Simulation summary

MnLaSi in P4/nmm, no spin by r²SCAN -> enthalpy of formation -0.31 eV/atom
CuZr2Ge4 in Cmcm by r²SCAN -> density ρ 7.39 g/cm3, energy above the convex hull of competing phases -7 meV atom⁻¹, E_coh 4.96 eV/atom, density of states at the Fermi energy 0.27 per eV per atom
calcium monophosphide (CaP) in P-62m by r²SCAN -> magnetization M 0.00 μB/atom
Bi2Sr5Te2Se6 in P-3m1 by a photovoltaic cell's simulation (drift-diffusion, with HSE06's gap and AMSET on r2SCAN's bands) -> PCE under solar illumination 0 %
CuMn2P2O8 in P-1 by r2SCAN+U -> modulus of rigidity 35 GPa, elastic modulus 94 GPa
Ru2TiHf in P4/mmm by r²SCAN -> density ρ 11.37 g/cm3, energy above the convex hull of competing phases 30 meV atom⁻¹, E_coh 6.73 eV/atom, density of states at the Fermi energy 0.19 per eV per atom
CoMnSi2 in P21, (10-1) slab by r²SCAN -> WF 4.77 eV
MgAgF3 in R-3c by AFQMC on cohesion (with the RPA's size correction) -> atomisation energy per atom calculated with AFQMC 4.19 eV/atom, correlation share of E_coh 27.1 %
Ni2La3Ge2 in Pbcm, no spin by r²SCAN -> density ρ 7.34 g/cm3, E_coh 4.79 eV/atom, density of states at the Fermi energy 0.78 per eV per atom
SnZrLi in P4/nmm by r²SCAN -> magnetization M 0.00 μB/atom
phosphorus nitride imide (PN2H) in P212121 by HSE06 -> calculated band-gap energy 6.27 eV
Rb2LiAlH6 in P-3m1 by HSE06 -> calculated smallest valence-to-conduction band separation at the same k-point 3.71 eV